Calculated properties

Pb4MgS2Se3 (R-3m) by PET-OMat-S (machine-learned potential) → Voigt–Reuss–Hill shear modulus 23.97 GPa, modulus of elasticity (Hill average) 62.00 GPa, C11 75.12 GPa, C12 31.39 GPa, C13 40.18 GPa, C33 78.11 GPa
TlCuTiSe3 (P2_1/m) by PET-OMAD-S (machine-learned potential) → Voigt–Reuss–Hill shear modulus 14.61 GPa, modulus of elasticity (Hill average) 38.97 GPa, Poisson's ratio (Hill) 0.333, isotropic aggregate VP 2.895 km/s, shear sound speed (polycrystalline) 1.447 km/s, Debye temperature from elastic constants 172.7 K
BaIn2O4 (R-3m) by MACE-MPA-0+D3(BJ) (machine-learned potential) → Voigt–Reuss–Hill shear modulus 18.02 GPa, modulus of elasticity (Hill average) 50.24 GPa, C11 85.92 GPa, C12 69.39 GPa, C13 65.33 GPa, C33 160.9 GPa
dimanganese nitride (Mn2N) (P6_3/mmc) by PET-OMat-S (machine-learned potential) → Voigt–Reuss–Hill shear modulus 188.8 GPa, modulus of elasticity (Hill average) 479.8 GPa, C11 609.9 GPa, C12 198.0 GPa, C13 212.8 GPa, C33 668.9 GPa
ScHf5N4 (C2/m) by PET-OMat-S (machine-learned potential) → Voigt–Reuss–Hill shear modulus 88.19 GPa, modulus of elasticity (Hill average) 228.3 GPa, Poisson's ratio (Hill) 0.294, isotropic aggregate VP 5.063 km/s, shear sound speed (polycrystalline) 2.733 km/s, Debye temperature from elastic constants 377.1 K
Ti2MoAl3 (Cmmm) by EAM (force field) → Voigt–Reuss–Hill shear modulus 19.91 GPa, modulus of elasticity (Hill average) 54.07 GPa, Poisson's ratio (Hill) 0.358, isotropic aggregate VP 4.562 km/s, shear sound speed (polycrystalline) 2.146 km/s, Debye temperature from elastic constants 277.2 K
C6H9BF3NO (P2_1/c) by rVV10 → Voigt–Reuss–Hill shear modulus 7.81 GPa, modulus of elasticity (Hill average) 20.37 GPa, Poisson's ratio (Hill) 0.304
HfMo7 (P4/mmm) by MACE-MPA-0 (machine-learned potential) → Voigt–Reuss–Hill shear modulus 105.5 GPa, modulus of elasticity (Hill average) 282.4 GPa, C11 426.5 GPa, C12 260.9 GPa, C13 189.2 GPa, C33 481.8 GPa
MgZrCo2 (Fm-3m) by EAM (force field) → Voigt–Reuss–Hill shear modulus 42.06 GPa, modulus of elasticity (Hill average) 114.4 GPa, C11 161.3 GPa, C12 123.7 GPa, C44 71.47 GPa, Poisson's ratio (Hill) 0.360
Mg4Ag3Ge (R-3m) by PET-MAD-S 1.6 (machine-learned potential) → Voigt–Reuss–Hill shear modulus 22.55 GPa, modulus of elasticity (Hill average) 60.52 GPa, C11 112.5 GPa, C12 47.93 GPa, C13 32.54 GPa, C33 123.5 GPa
Bi2InGaC2O2 (P3m1), on the lattice of Y2InGaC2O2 by SevenNet-0+D3(BJ) (machine-learned potential) → Voigt–Reuss–Hill shear modulus 27.95 GPa, modulus of elasticity (Hill average) 80.07 GPa, C11 232.4 GPa, C12 165.1 GPa, C13 180.5 GPa, C33 270.7 GPa
HgScAu (P6_3/mmc) by MACE-MPA-0 (machine-learned potential) → Voigt–Reuss–Hill shear modulus 29.43 GPa, modulus of elasticity (Hill average) 79.20 GPa, ΔE relative to P-62m -53.76 meV/atom, Poisson's ratio (Hill) 0.346, isotropic aggregate VP 3.227 km/s, shear sound speed (polycrystalline) 1.568 km/s
HfTa3Cr4 (P4/mmm) by PET-OMat-S (machine-learned potential) → Voigt–Reuss–Hill shear modulus 55.62 GPa, modulus of elasticity (Hill average) 151.2 GPa, C11 250.2 GPa, C12 159.6 GPa, C13 129.0 GPa, C33 277.1 GPa
GdSiO (R-3m) by MACE-MPA-0 (machine-learned potential) → Voigt–Reuss–Hill shear modulus 66.33 GPa, modulus of elasticity (Hill average) 167.3 GPa, C11 201.6 GPa, C12 85.42 GPa, C13 61.13 GPa, C33 232.1 GPa
BaCaPb (P4/nmm) by N12 → Voigt–Reuss–Hill shear modulus 12.84 GPa, modulus of elasticity (Hill average) 32.45 GPa, C11 41.74 GPa, C12 10.44 GPa, C13 15.93 GPa, C33 38.11 GPa
BaCa3Zn2N2As2 (Pm) by PET-OMat-S (machine-learned potential) → Voigt–Reuss–Hill shear modulus 29.41 GPa, modulus of elasticity (Hill average) 74.53 GPa, Poisson's ratio (Hill) 0.267, isotropic aggregate VP 4.644 km/s, shear sound speed (polycrystalline) 2.617 km/s, Debye temperature from elastic constants 309.8 K